Computed values

rMS-RPBEl run on AgInSe2 (space group Pna2_1, orthorhombic), (100) face, film thickness 14.6 Å finished: electron affinity = 4.58 eV
optB86b-vdW run on TaW3SSe7 (space group Cm) (remark: doubtful: a reported test of magnetic order or of stability may not show what is said of it) finished: density of states within about 0.4 eV of the Fermi level = 0.289 states/eV per atom
GGA-PBEsol run on Li5ZnCu (space group C2, monoclinic) finished: density of states within about 0.4 eV of the Fermi level = 0.374 states/eV per atom
HSE run on Pb4S3Te (space group Pm), neutral Te-on-S antisite (site 1 of 3), 32-atom cell, from the pure elements (remark: doubtful: it includes the strain energy of another functional's geometry) finished: defect formation energy = 0.26 eV
r²SCAN run on Nb2B3 (space group Cmcm, orthorhombic), (001) face, film thickness 6.2 Å finished: surface energy = 3.18 J/m²
r²SCAN run on Cs2PdSb2 (space group C2/c, monoclinic), Au atom occupying a Pd lattice site (Au_Pd), sublattice concentration 1/6 finished: net spin moment of the cell = 1 μB, largest spin moment on one atom = 0.072 μB
HSE run on SnGe2STe2 (space group P3m1, trigonal), neutral S-site vacancy (V_S), 24-atom supercell, elemental reference states (remark: doubtful: it includes the strain energy of another functional's geometry) finished: defect formation energy = 2.28 eV
PBEsol+DMFT run on CaRhCoP2 (space group I-4m2, tetragonal) finished: largest lasting moment of a d shell in the paramagnet = 0.374 μB, largest instantaneous moment of a d shell = 1.406 μB, mass enhancement of the quasiparticles = 1.468